When hexagonal CsPd₄Bi₅ (P6̄m2) (wavelength: 633, thickness: 10) is calculated with r2SCAN+rVV10, from the optical spectrum, the conduction-electron plasma energy is 3.78 eV. We ran r2SCAN+rVV10, from the optical spectrum on hexagonal ZrNiIn (P6̄2m) (wavelength: 633, thickness: 10) and found that its conduction-electron plasma energy is 2.57 eV.